First-principles data

the first intermediate of V–O bond scission in VO(OH)2-OVO(OH)2 (V2O5 cluster model) by HCl in water (3 further explicit waters, etchant at 1 mol/L, its parts already together, a path on which the metal first binds the new group; at this point: with the bond whole and a new group other than water on the metal) was studied in B3LYP-D4/C-PCM, where its vanadium–oxygen separation along the bond to the leaving group equals 1.798 angstrom, its new V–Cl bond length equals 2.230 angstrom and its ∠(new ligand–central atom–leaving group) equals 110 °.